double perovskite barium indium niobate
functional: DFT-r2SCAN
niobium 4d occupation number per atom: 2.6
centre of gravity of the occupied Nb 4d states with respect to the top of the valence band: -3.20 eV
oxygen 2p occupation number per atom: 5.1
centre of gravity of the occupied O 2p states with respect to the top of the valence band: -1.69 eV

Pb4La3BiO14 (C2)
functional: DFT-r2SCAN
oxygen 2p occupation number per atom: 4.9
centre of gravity of the occupied O 2p states with respect to the top of the valence band: -1.84 eV

La<sub>2</sub>Ru<sub>2</sub>In (C2/c, #15)
functional: DFT-r2SCAN
indium 5s occupation number per atom: 1.2
indium 5s band centre (filled states only, Fermi level at zero): -5.89 eV
indium 5p occupation number per atom: 2.0
indium 5p band centre (filled states only, Fermi level at zero): -2.20 eV

Sc<sub>4</sub>SnTe<sub>3</sub> (I4/mmm, #139)
functional: r2SCAN+rVV10
scandium 3d occupation number per atom: 1.9
scandium 3d band centre (filled states only, Fermi level at zero): -2.73 eV
tin 5s occupation number per atom: 1.5
tin 5s band centre (filled states only, Fermi level at zero): -7.85 eV
tin 5p occupation number per atom: 3.4
tin 5p band centre (filled states only, Fermi level at zero): -2.20 eV

LaMgSn2 (P4/mmm)
functional: DFT-r2SCAN
lanthanum 5d occupation number per atom: 2.6
lanthanum 5d band centre (filled states only, Fermi level at zero): -2.36 eV
lanthanum 4f occupation number per atom: 0.2
lanthanum 4f band centre (filled states only, Fermi level at zero): -1.12 eV
tin 5s occupation number per atom: 1.5
tin 5s band centre (filled states only, Fermi level at zero): -7.20 eV

C<sub>12</sub>H<sub>8</sub>CdN<sub>10</sub>S<sub>2</sub> (Aea2, #41)
functional: r2SCAN+rVV10
cadmium 4d occupation number per atom: 10
centre of gravity of the occupied Cd 4d states with respect to the top of the valence band: -6.87 eV
carbon 2p occupation number per atom: 2.4
centre of gravity of the occupied C 2p states with respect to the top of the valence band: -5.38 eV
nitrogen 2p occupation number per atom: 3.4
centre of gravity of the occupied N 2p states with respect to the top of the valence band: -4.47 eV

Pb<sub>2</sub>In<sub>3</sub>PaTe<sub>6</sub> (C2/m, #12)
functional: r2SCAN+rVV10
lead 6s occupation number per atom: 2.0
centre of gravity of the occupied Pb 6s states with respect to the top of the valence band: -7.98 eV
lead 6p occupation number per atom: 1.8
indium 5s occupation number per atom: 1.8
centre of gravity of the occupied In 5s states with respect to the top of the valence band: -3.61 eV
indium 5p occupation number per atom: 1.2

VZnAl<sub>2</sub> (P4/mmm, #123)
functional: DFT-r2SCAN
vanadium 3d occupation number per atom: 4.2
vanadium 3d band centre (filled states only, Fermi level at zero): -1.72 eV
zinc 3d occupation number per atom: 9.9
zinc 3d band centre (filled states only, Fermi level at zero): -7.95 eV
aluminum 3p occupation number per atom: 2.6
aluminum 3p band centre (filled states only, Fermi level at zero): -4.10 eV

C<sub>22</sub>H<sub>14</sub>Br<sub>2</sub>F<sub>4</sub>N<sub>6</sub>O<sub>2</sub>Zn (C2, #5)
functional: r2SCAN+rVV10
fluorine 2p occupation number per atom: 5.3
centre of gravity of the occupied F 2p states with respect to the top of the valence band: -5.91 eV

Sc<sub>2</sub>IrZn<sub>16</sub> (R3m, #160)
functional: DFT-r2SCAN
scandium 3d occupation number per atom: 2.3
scandium 3d band centre (filled states only, Fermi level at zero): -1.67 eV
iridium 5d occupation number per atom: 8.6
iridium 5d band centre (filled states only, Fermi level at zero): -2.61 eV
zinc 3d occupation number per atom: 10
zinc 3d band centre (filled states only, Fermi level at zero): -7.82 eV

SrAgAuGa<sub>2</sub> (Imm2, #44)
functional: DFT-r2SCAN
gallium 4p occupation number per atom: 2.6
gallium 4p band centre (filled states only, Fermi level at zero): -2.84 eV

YRh<sub>8</sub>P<sub>2</sub> (C2/m, #12)
functional: DFT-r2SCAN
yttrium 4d occupation number per atom: 2.0
yttrium 4d band centre (filled states only, Fermi level at zero): -2.78 eV
rhodium 4d occupation number per atom: 8.2
rhodium 4d band centre (filled states only, Fermi level at zero): -2.74 eV
phosphorus 3p occupation number per atom: 3.3
phosphorus 3p band centre (filled states only, Fermi level at zero): -5.52 eV

HfNb<sub>3</sub>Al<sub>2</sub>C<sub>2</sub> (P3m1, #156)
functional: DFT-r2SCAN
carbon 2p occupation number per atom: 3.2
carbon 2p band centre (filled states only, Fermi level at zero): -4.41 eV

Ca<sub>4</sub>ScMg<sub>5</sub> (P4/mmm, #123)
functional: DFT-r2SCAN
scandium 3d occupation number per atom: 2.1
scandium 3d band centre (filled states only, Fermi level at zero): -0.84 eV

Hf<sub>3</sub>ZrC<sub>4</sub> (Pm-3m, #221)
functional: DFT-r2SCAN
hafnium 5d occupation number per atom: 2.7
zirconium 4d occupation number per atom: 2.8
carbon 2p occupation number per atom: 3.3
carbon 2p band centre (filled states only, Fermi level at zero): -2.76 eV

Pd<sub>4</sub>SnTe (Cmcm, #63)
functional: DFT-r2SCAN
palladium 4d occupation number per atom: 9.4
palladium 4d band centre (filled states only, Fermi level at zero): -3.00 eV
tin 5s occupation number per atom: 1.4
tin 5s band centre (filled states only, Fermi level at zero): -8.24 eV
tin 5p occupation number per atom: 2.5
tin 5p band centre (filled states only, Fermi level at zero): -4.17 eV